Computed values

| compound | system | theory | remark | result |
|---|---|---|---|---|
| polar o-phase (Pca21) ZrO2 (111) film with 6 layers of metal ions and vacuum on both sides | polar axis c, 1 × (OH⁻ on +P face, H⁺ on −P face) per 46 Å² cell, 2 La on Zr sites and 1 O vacancy per cell, dopants in the outermost cation plane on the negative side | r2SCAN on r2SCAN+rVV10 geometries | not checked against measurements; includes a lasting rearrangement of the host | solution energy (taking up hexagonal La2O3 and giving off monoclinic ZrO2) -0.680 eV per La |
| slab model of the monoclinic Hf0.5Zr0.5O2 (-111) surface (P21/c, free-standing, 6 cation layers) | Hf and Zr in alternate planes, with 2 H2O taken up on each face, doped with 1 La for Hf and 1 interstitial H per 44 Å² cell, dopants in the outermost cation layer at the face with the higher vacuum level before doping | r2SCAN+rVV10 | not checked against measurements | solution energy (taking up hexagonal La2O3 and H2O and giving off monoclinic HfO2) -0.695 eV per La |
| slab model of the monoclinic HfO2 (-111) surface (P21/c, free-standing, 6 cation layers) | each face with 2 H2O taken up, 2 La-for-Hf substitution plus 1 O vacancy per 44 Å² cell, dopants in the slab center | one-shot HSE06 on r2SCAN+rVV10 orbitals and geometries | not checked against measurements | solution energy (taking up hexagonal La2O3 and giving off monoclinic HfO2) 1.061 eV per La |
| free-standing rutile (P42/mnm) TiO2(110) slab with 6 cation layers | 1 La (on Ti) + 1 H (interstitial) per 38 Å² 2×1 cell, clean faces, dopants at the film centre | PBEsol on r2SCAN+rVV10 geometries | not checked against measurements | solution energy (taking up hexagonal La2O3 and H2O and giving off rutile TiO2) 1.294 eV per La; magnitude of the change on doping in the vacuum-level step 1.73 eV |